{"compound": "Ca₂Al₅F₁₉", "space_group": "C2/m", "method": "r2SCAN, harmonic", "min ω_opt(Γ) (r2SCAN, < 0 if imaginary) [cm^-1]": 12, "highest Γ-point phonon frequency without LO-TO splitting (r2SCAN) [cm^-1]": 775, "DFT (r2SCAN) frequency of the lowest-lying period-doubling lattice mode (imaginary taken as negative) [cm^-1]": 12, "r2SCAN most negative phonon frequency (0 if no imaginary modes) [cm^-1]": 0, "maximum phonon energy ħω_max (r²SCAN) [cm^-1]": 787, "average phonon frequency ⟨ω⟩ calculated with r2SCAN [cm^-1]": 355}
{"compound": "PbY₂ZrO₆", "space_group": "R3", "method": "DFT (r2SCAN)", "formation enthalpy [eV atom⁻¹]": -3.23}
{"compound": "Mg3TiO5", "space_group": "C2/m", "method": "DFT (r2SCAN)", "mass density [g cm⁻³]": 3.59, "decomposition energy ΔEd (compound minus competing phases) [meV atom⁻¹]": 63, "cohesive energy (E_coh) [eV atom⁻¹]": 5.73}
{"compound": "PS₃", "space_group": "C2", "method": "r2SCAN+rVV10", "shear modulus [GPa]": 11, "elastic modulus [GPa]": 26}